{"formula": "PdPt₂Ag₄", "sg": "R3̄m, No. 166", "xc": "r²SCAN", "reflectance (450 nm) [%]": 56, "reflectance (550 nm) [%]": 59, "reflectance (633 nm) [%]": 62, "reflectance (650 nm) [%]": 63}
{"formula": "ScRh₂Sb", "sg": "I4/mmm, No. 139", "xc": "r²SCAN", "elastic constant (C11) [GPa]": 229, "elastic constant (C12) [GPa]": 139, "elastic constant (C13) [GPa]": 143, "elastic constant (C33) [GPa]": 235, "elastic constant (C44) [GPa]": 65.3, "elastic constant (C66) [GPa]": 127}
{"formula": "Sr₅Sb₃Br", "sg": "P6₃/mcm, No. 193", "xc": "r2SCAN+rVV10", "field gradient Vzz (Sb) [×10²¹ V/m²]": -8.13, "field gradient's asymmetry (Sb)": 0.07, "quadrupole coupling size (Sb) [MHz]": 107, "highest NQR line (Sb) [MHz]": 32.0, "field gradient Vzz (Br) [×10²¹ V/m²]": 1.75, "field gradient's asymmetry (Br)": 0.00}
{"formula": "Ti12Sn3Bi", "sg": "Pmmm", "xc": "r²SCAN", "resistivity times mean free path along worst axis [×10⁻¹⁶ Ω m²]": 23.1, "spin polarisation of current [%]": 28}
{"formula": "LaMgAg2In2", "sg": "P-3m1", "xc": "r²SCAN", "quadrupole coupling size (In) [MHz]": 127, "highest NQR line (In) [MHz]": 21.2}
{"formula": "Zr₄MnGa₃", "sg": "Pmm2, No. 25", "xc": "r²SCAN", "resistivity times mean free path along worst axis [×10⁻¹⁶ Ω m²]": 235}
{"formula": "La₂Pd₄ZnP₃", "sg": "P4̄m2, No. 115", "xc": "r²SCAN", "unscreened plasma energy of free electrons [eV]": 3.72, "least unscreened plasma energy over polarisations [eV]": 2.78, "lowest plasmon [eV]": 13.69, "sunlight absorbed by an opaque piece [%]": 49, "daylight through a 10 nm film [%]": 37, "width of hyperbolic range [eV]": 0.00}
{"formula": "FeBr2", "sg": "C2/m", "xc": "r2SCAN+U+rVV10", "gap slope with pressure [meV/GPa]": -55.3, "calculated gap slope with log volume [eV]": 1.17, "calculated least direct gap slope with log volume [eV]": 1.03, "log moment slope with log volume": 0.02, "hydrostatic bulk modulus [GPa]": 21.1, "measured": "FeBr2 (P-3m1): bulk modulus = 21.7 GPa"}